First-principles data

When rock-salt europium(II) selenide is calculated with r²SCANh, the total magnetic moment per atom is 3.50 Bohr magnetons per atom. As measured, it has a saturation moment per atom of 3.38 μB.

We ran optB88-vdW on Al2Fe3O12Si3 (Ia-3d) (remark: in its own antiferromagnetic order) and found that its total magnetic moment per atom is 0.00 Bohr magnetons per atom.